Calculated properties

PbZn15Ge16O48 in No. 146 (start: r²SCAN) was studied in GW (G₀W₀@r²SCAN), where its computed band gap equals 3.10 eV. Within r²SCANh, Sr16ZrGe15O48 in No. 225 is found to have a net moment of 0.00 μB/atom.